Q: What does PBEsol give for Cu substituting for Au in Sr2Au2Bi (P4/mbm) (1 in 12)?
A: The DOS within ~0.4 eV of E_F is 0.520 states/eV per atom.

Task: estimate the r2SCAN result for Hg substituting for In in zinc-blende InAs (F-43m) (1 in 16).
Answer: lattice constant a 6.105 Å, average nearest-neighbor distance at the 4-coordinate dopant site 2.637 Å and ΔV/V (per-atom volumes) -0.144 %

Task: estimate the r2SCAN+SOC result for Ca2Pd3Ga (R-3m) (remark: doubtful: it includes the strain energy of another functional's geometry).
Answer: enthalpy of formation -0.8 eV per atom

Q: What does LDA give for the (1 1 0) face of CsCl-type AlY (7.6 Å thick film)?
A: The computed electronic band gap is 0.0 eV.

Task: estimate the r2SCAN+SOC result for a Zr_Sc center (8-fold site) in AgPdPt₂Sc₄ (R3̄m) (1/16 substitution).
Answer: DOS within ~0.4 eV of E_F 0.644 states/eV per atom

Q: What does HSE06@PBE give for ordered Cs₀.₅Rb₀.₅H (P4/mmm)?
A: The computed largest energy gap near the Fermi level is 3.392 eV and the computed E_gap (HOMO-LUMO) is 3.392 eV.

Task: estimate the vdW-DF-cx result for an As_S center (next to 1 Mo and 2 W) in MoS₈SnW₂ (Pmm2) (1/16 substitution).
Answer: DOS within ~0.4 eV of E_F 0.334 states/eV per atom

Task: estimate the PBEsol result for an Ir_Ru center in L12 NbRu₃ (1/24 substitution).
Answer: substitution energy -0.8 eV

Task: estimate the HSE06 result for LuS₆ScY₂ (C2/m).
Answer: optical absorption threshold at 10 per micron 3.468 eV, spectral reflectance at 589 nm 22.57 %, optical constant n at 589 nm 2.810, extinction coefficient k at 589 nm 0.006, optical constant n at 193 nm 2.433 and extinction coefficient k at 193 nm 1.799

Q: What does r2SCAN+SOC give for a Bi_Hf center in ordered Hf₀.₂Ti₀.₈N (I4/mmm) (1/5 substitution)?
A: The DOS within ~0.4 eV of E_F is 0.419 states/eV per atom.

Task: estimate the PBEsol result for the (101̄0) face of Cu₂MgPd₃ (P3̄m1) (3.7 Å thick film).
Answer: surface energy σ 1.9 J m-2

Q: What does HSE06 give for an In_Al center in Al₂CuMo (P4/mmm) (6.25% In substitution)?
A: The DOS within ~0.4 eV of E_F is 0.239 states/eV per atom, the spin polarization near the Fermi level is 29.11 % and the highest spin moment of any atom is 0.669 μB.